crystal	space group	method	theoretical E$_{gap}$ [eV]
Sn$_3$Se$_4$Te$_2$	P3m1, trigonal	optPBE-vdW	0.00